Computed values

Calculations on tetragonal Cd<sub>3</sub>Mg<sub>2</sub>Se<sub>5</sub> [I-4m2, tetragonal] with PBEsol-1/2 yield an excess of the least direct gap over the band gap in PBEsol-1/2 of 0.00 eV.